Simulation summary

amorphous HfO2 with 6.7 OH per nm², reaction [C4H9S]* + HfCp2Cl2 → Cl* + [C4H9S]Hf(C5H5)2Cl (HfCp2Cl2 = dichlorobis(cyclopentadienyl)hafnium) at a full inhibitor layer of butanethiol (bound by BuSH + OH* → C4H9S* + H2O; 3.3 per nm²), 1.19 nm² cell / HSE06-D3(BJ)//r2SCAN+rVV10 (remark: not checked against measurements; an unconfirmed saddle; one patch of a glass that a learned potential made) / transition-state energy referenced to the reactants at infinite separation: -0.10 eV / transition-state energy relative to the adsorbed state: 0.81 eV